Task: estimate the r²SCAN result for an O vacancy–N complex in the interface region of Al₂O₃ on the Ga-terminated (001) surface of GaAs (0.1 Å into the amorphous Al2O3 from interface 1, the upper cation-terminated (001) face of GaAs against Al2O3) (remark: one site in one model; shallow levels aren't counted).
Answer: stable charge state across the GaAs band gap -1 e